{"compound": "the reaction Me-amd* → CH3CNCH3* + CH3N* on Ru/Si-terminated CsCl-type RuSi(110)", "system": "Me-amd: N,N'-dimethylacetamidinate", "method": "RPBE//rev-vdW-DF2", "activation energy (Ea) relative to the adsorbed reactant state [eV]": 1.72}
{"compound": "Ni2VGa", "space_group": "Fm-3m", "system": "r2SCAN structure", "method": "HSE06 + Boltzmann transport with a constant mean free path", "remark": "the same calculation in r2SCAN missed its lab check; the lattice has imaginary phonons at 295 K in one or more functionals", "apparent carrier density 1/(e·abs(⟨RH⟩)) at 295 K [×10²² cm⁻³]": 2.26, "295 K Hall mobility per nm of MFP [cm2/V·s]": 2.41}
{"compound": "Mg at the Σ5 (210)[001] symmetric tilt grain boundary in bcc Mo", "system": "one solute atom per 0.89 nm²", "method": "r2SCAN", "remark": "only its sign was checked against measurements", "Δ(2γ_int) per solute atom in the Rice-Wang model, solute at its most stable site on either fracture surface (negative = embrittling) [eV]": -1.61, "work of separation with solute minus that without, per area (solute at the most stable site of either fracture surface) [J/m^2]": -0.29}
{"compound": "wurtzite zinc(II) oxide", "space_group": "#186", "system": "Cu interstitial defect, in the q = +1 charge state", "method": "HSE06", "smallest eigenvalue of the on-site force-constant matrix of Cu [eV/Å²]": 2.4, "intermediate principal on-site spring constant k_mid of copper [eV/Å²]": 10.3, "largest eigenvalue of the on-site force-constant matrix of Cu [eV/Å²]": 33.3}
{"compound": "reduced-density amorphous InGaZnO₄ (ρ = 5.53 g cm⁻³)", "system": "interstitial H (charge 0; as H on metal; nearest metals Zn at 1.8 Å, Zn at 1.8 Å, Zn at 2.5 Å, Zn at 2.6 Å and Ga at 2.8 Å)", "method": "LAK on r2SCAN geometries", "remark": "not checked against measurements; a learned potential made the glass; the structure isn't a minimum in HSE06; this form is never the stable one in HSE06", "rms width of the whole ESR spectrum from In, Ga and H hyperfine coupling [mT]": 13.2, "rms EPR linewidth ΔB_rms (whole pattern, In, Ga and H hyperfine structure, top-contributing nucleus left out) [mT]": 2.6, "spin participation ratio (as a fraction of a cell of about 170 atoms)": 0.056}
{"compound": "the reaction Ni(CO)4(g) + Al(CH3)3(g) → NiAl(s) + 3/2 C2H6(g) + 4 CO(g)", "method": "r2SCAN+rVV10//rev-vdW-DF2", "remark": "this method missed its lab check, putting depositions too far uphill", "ΔE_rxn (electronic) [eV]": 0.65, "Gibbs reaction energy at 200 °C, all gases at 1 bar each [eV]": -1.34, "Gibbs reaction energy at 300 °C, all gases at 1 bar each [eV]": -1.73, "Gibbs reaction energy at 400 °C, all gases at 1 bar each [eV]": -2.12}
{"compound": "(110) face of GaAs with no preadsorbed species", "system": "etch step HF(g) → F (on 1 Ga) + H (on 1 As) (HF splitting its H-F bond, starting over Ga and As), periodic slab with a lateral area of 1.35 nm²", "method": "r2SCAN+rVV10", "remark": "its k-points omit Γ, so the gap may be too wide", "E_HOMO − E_vac of the slab before reaction [eV]": -5.55, "vacuum-referenced lowest unoccupied eigenvalue of the slab prior to the step [eV]": -3.87}
{"compound": "CH₃CH₂C adsorbate on Ir(211)", "method": "r2SCAN+rVV10//rev-vdW-DF2", "remark": "the same calculation in rev-vdW-DF2 missed its lab check", "formation energy referenced to gas-phase CH₄ and H₂ [eV]": 1.37}